m-hafnium oxide, hydrogen–carbon defect pair (H_i–C_O), O site, CN = 3 (Hf), d_avg = 2.08 Å, M = 0 μB (q = +3), 1 μB (q = +2), metastable at q = +3 by DD-r2SCAN (remark: it has rearranged away from the named sites; one charge is never the lowest (negative U); the carrier changes its orbital on the way; one vibration describes it poorly; the host also self-traps holes; such barriers missed their lab check, and real ones can be far lower) -> hole capture barrier E_b (classical, CCD, initial charge state q = +2) 0.17 eV